Computed values

Cd4SnS5 in I4/mmm, (100) surface, 7.7 Å film
functional: SOGGA
ionization energy: 4.9 eV

CaPb2SnS4 in P2/m, No. 10
functional: MACE-MPA-0 (machine-learned potential)
elastic Debye temperature: 241.2 K